Crystal & Symmetry & Functional & ΔHf [eV per atom] \\
\hline
BaNi2Si2 & Cmcm, no. 63 & r²SCAN+rVV10 & -0.59 \\
CsThAu4 & P6/mmm, no. 191 & DFT-r2SCAN & -0.57 \\